Simulation summary

Formula; Space group; Method; E_form [eV per atom]
Ga2SiS; I-42d; r²SCAN+D4; -0.36